First-principles data

Calculations on C atom adsorption on the (110) surface of RuAl (ruthenium monoaluminide) (space group Pm-3m) (bulk-terminated (5 4 -1) vicinal surface with [1-11] steps and 10.9 Å wide terraces, C in a step site with 10.3 Å of step per C, coordinated to 1 Ru of the step edge, 1 Ru of the terrace, 1 Ru at the foot of the step and 1 Al at the foot of the step) with DFT-PBEsol (remark: not checked against measurements) yield an energy relative to its best terrace site of -0.63 eV.
Calculations on adsorbed atomic S on the (0001) surface of Ru (space group P63/mmc) (unreconstructed, with the B step (close-packed, with a triangular microfacet), on the vicinal (01-19) surface with terraces 10.5 Å wide on average, between A and B steps in turn, one S per 8.1 Å of step, with S at the step, in an fcc hollow, bonded to 1 Ru of the terrace and 2 Ru of the step's edge) with RPBE on rescaled PBEsol geometries (remark: not checked against measurements) yield an energy relative to its best terrace site of -0.12 eV.
Calculations on C atom adsorption on the (100) surface of TiN (titanium mononitride) (space group Fm-3m) (stepped (501) surface without reconstruction, 10.5 Å terraces, step edges parallel to [010], one C for every 8.4 Å of step, at the terrace center and 1-fold coordinated by terrace N) with RPBE on rescaled PBEsol geometries (remark: not checked against measurements; a single point with large forces left, so relaxing it would change the energy; the surface rearranges with the guest at the step, so a lower structure may exist) yield an energy relative to its best terrace site of 0.00 eV.